Formula; Case; Method; Remark; Result
the reaction HCOOH* → CHOH* + O* on Ir(111) precovered with 7.8 CO per nm²; 1.03 nm² cell; RPBE//rev-vdW-DF2; "the layer rearranges into a higher form than its reference, and a lower one may exist; the barrier may be too high, as the path starts above the reactants' lowest state"; reverse activation barrier from the separately adsorbed products 0.83 eV
silicon; defect pair of Sb at a substitutional site and Pt at a substitutional site, charge 0, spin 1/2, about Cs symmetry, nucleus: Pt with 3 Si at 2.30 to 2.33 Å and 1 Sb at 2.55 Å, part of the defect and with the most spin; DFT-HSE06; "transition-metal guests' couplings missed their lab check; much of the isotropic part may be the PAW potential's error; the orbital term is left out, and may be large"; A_iso(¹⁹⁵Pt) -313 MHz
reaction Si3H8* → SiH3SiH2* + SiH3* on Si-terminated PtSi(011) (axes b < a < c) precovered with 3.8 CH2CHCH2 per nm²; A = 1.58 nm²; optB88-vdW//rev-vdW-DF2; "the same calculation in rev-vdW-DF2 missed its lab check on clean surfaces' barriers; the layer rearranges into a higher form than its reference, and a lower one may exist; a lower path, on which other bonds change too, may exist; the clean surface was searched harder than the layer"; E_TS(covered) − E_TS(clean), both relative to the gas phase 1.45 eV
low quartz (silica); defect pair of P on the Si site and Hf on the Si site, charge 0, spin 1/2, about C1 symmetry, nucleus: O with 1 P at 1.58 Å and 1 Hf at 1.98 Å, 1.58 Å from the atom with the most spin; r2SCAN on HSE06 geometries; this charge is never the stable one; "e²qQ/h for ¹⁷O -5.40 MHz; net spin within the atom's Voronoi cell 0.017 electrons"
AlSb (F-43m) with Ge replacing 1.56% of the Sb atoms (2.7×10²⁰ cm⁻³); without spin-orbit coupling, r2SCAN+rVV10 cell size and shape kept as before doping, periodically spaced neutral dopants; DFT-r2SCAN; not checked against measurements; "conduction valley offset ΔE_L from the band edge (undoped host) 0.229 eV; Δ(E_L − E_c) of the L conduction valley on doping -0.005 eV; E_c(Γ) − E_CBM in the undoped host 0.626 eV; Gamma-valley energy shift with respect to the CB edge due to doping -0.016 eV"
Mo on the Cu site at the CSL interface between Al-terminated θ-CuAl2(001) and O-terminated α-quartz SiO2(0001); area per solute 1.08 nm², supercell with 3:5 surface cells, rotation angle 15°, in-plane strains in SiO2 of 3.5% and -0.4%; RPBE; "not checked against measurements; an idealized interface, with no sites tried inside the SiO2; the partner has distorted"; solute segregation energy to the energetically preferred site from a substitutional site in bulk CuAl2 (negative if bound) -1.01 eV
amorphous form of ZrF4; ligand transfer F* + Hhfac → hfac* + HF, which hands hfac to a top Zr atom (originally bonded to 6 F), cell area 1.39 nm²; rev-vdW-DF2//r2SCAN+rVV10; "r2SCAN+rVV10 missed its lab check on barriers; one site of one small amorphous model; other bonds change too; the saddle may be that of another motion"; E_a,overall (largest rise from any state to a later one, incl. desorption) 1.10 eV
a-In-Ga-O (cation ratio In:Ga = 2:1); "O atom (bonded to 3 In; 3.24 Å from the defect) at an O vacancy (charge +2; the missing O was bonded to 4 In; nearest metals In at 1.8 Å, In at 2.3 Å, In at 2.5 Å, In at 2.8 Å and Ga at 3.5 Å)"; HSE06 on r2SCAN geometries; "such values missed their lab check; a learned potential made the glass; includes a lasting rearrangement of the glass"; ¹⁷O quadrupolar coupling constant C_Q 5.83 MHz
clean GaP(110) surface; "reaction Zn(C2H5)2(g) → ZnC2H5* + C2H5* (dissociative adsorption; ZnC2H5 goes to the P atom and C2H5 to the Ga atom) at two bonded surface atoms (bare Ga and bare P), simulation cell of area 1.25 nm²"; HSE06-D3(BJ)//r2SCAN+rVV10; its k-points omit Γ, so the gap may be too wide; "computed HOMO–LUMO gap of the thin slab before reaction (including surface states) 2.34 eV; vacuum-aligned highest occupied eigenvalue of the initial slab -6.03 eV; lowest unoccupied energy level of the starting slab with respect to vacuum -3.69 eV; computed band gap E_g of the thin slab with its surface states in the product-adsorbed configuration 2.38 eV"
isolated slab with 8 metal-atom layers built from bulk ferroelectric Pca21 ZrO2 in the (011) orientation; polar axis along c, 3 HCl adsorbed on each surface per 38 Å² cell; r2SCAN on r2SCAN+rVV10 geometries; "not checked against measurements; includes the effect of the field from its faces' net charge; the bare film is only metastable; it may have no barrier to the lower form; only metastable"; reaction energy per HCl taken up by the bare film (negative if exothermic) -1.403 eV
Ru(0001) slab with an ordered (2×2) overlayer of O adatoms in threefold hcp positions (¼ monolayer); W atom (bonded to O and 4 Cl, and to O of the surface) of intact adsorbed WOCl4, surface coverage 0.99 nm⁻²; RPBE ΔSCF on r2SCAN+rVV10 geometries; "its lab check passed, but had no case like this; its calibration, in a metal, may not carry over; at best metastable, as a reacted form is lower; less sure for a transition metal in a compound"; E_B(W 4f7/2) (E_F = 0, calibrated to one experimental line) 33.17 eV
hydroxylated α-Al2O3(0001) (15.3 bridging OH/nm²); adsorbed product of the step O-H* + GaEt3 → O-GaEt2* + C2H6, surface coverage 0.73 nm⁻²; r2SCAN on r2SCAN+rVV10 geometries; the product may have lower forms; vacuum-level shift upon adsorption (vs. the adsorbate-free surface) 0.31 eV